Formula  Case  Method  Result
first transition state in the aqueous cleavage of the Ga-N bond of [Ga(OH)3-NH2]⁻ (a cluster model of GaN in an alkali) by HF  3 further explicit waters, etchant at 1 mol/L, a path on which the metal first binds the new group; at this point: Ga-F forms  ωB97M-V/SMD//B3LYP-D4  Wiberg bond order between the central Ga and the leaving N 0.44; intrinsic atomic orbital (IAO) charge on the Ga center 1.31 e; IAO partial charge of the leaving nitrogen atom -0.78 e; Ga-F WBO (bond being formed) 0.12
GaN model cluster GaCl₂(H₂O)-NH₂ at the second transition state of its gallium–nitrogen bond scission by H₃PO₄ in aqueous medium  3 further explicit waters, etchant at 1 mol/L, a path on which the metal first binds the new group; at this point: Ga-N breaks  ωB97M-V/SMD//B3LYP-D4  Wiberg bond order between the central Ga and the leaving N 0.12; intrinsic atomic orbital (IAO) charge on the Ga center 1.03 e; IAO partial charge of the leaving nitrogen atom -0.83 e
the second transition state in the aqueous cleavage of the Ga-N bond of Ga(OH)2(H2O)-NHGa(OH)2(H2O) (a cluster model of GaN) by NH3  3 further explicit waters, etchant at 1 mol/L, a path on which the metal first binds the new group; at this point: Ga-N breaks  ωB97M-V/SMD//B3LYP-D4  Wiberg bond order between the central Ga and the leaving N 0.10; intrinsic atomic orbital (IAO) charge on the Ga center 1.31 e; IAO partial charge of the leaving nitrogen atom -0.99 e
GaN cluster model GaCl₂(H₂O)-NH₂ in the intermediate state of its Ga–N bond-breaking reaction with HF in water  3 further explicit waters, etchant at 1 mol/L, a path on which the metal first binds the new group; at this point: with the bond whole and a new group other than water on the metal  ωB97M-V/SMD//B3LYP-D4  Wiberg bond order between the central Ga and the leaving N 0.53; intrinsic atomic orbital (IAO) charge on the Ga center 1.10 e; IAO partial charge of the leaving nitrogen atom -0.80 e; Ga-F WBO (newly formed bond) 0.53
TS1 for Ga–N bond cleavage in Ga(OH)₂(H₂O)-NHGa(OH)₂(H₂O) (GaN cluster model) by aqueous H₂PO₄⁻  3 further explicit waters, etchant at 1 mol/L, a path on which the metal first binds the new group; at this point: Ga-O forms  ωB97M-V/SMD//B3LYP-D4  Wiberg bond order between the central Ga and the leaving N 0.53; intrinsic atomic orbital (IAO) charge on the Ga center 1.34 e; IAO partial charge of the leaving nitrogen atom -0.95 e; Ga-O WBO (bond being formed) 0.13
GaN cluster model Ga(OH)₂(H₂O)-NHGa(OH)₂(H₂O) in the intermediate state of its Ga–N bond-breaking reaction with H₂SO₄ in water  3 further explicit waters, etchant at 1 mol/L, its parts already together, a path on which the metal first binds the new group; at this point: with the bond whole and a new group other than water on the metal  ωB97M-V/SMD//B3LYP-D4  Wiberg bond order between the central Ga and the leaving N 0.53; intrinsic atomic orbital (IAO) charge on the Ga center 1.33 e; IAO partial charge of the leaving nitrogen atom -0.95 e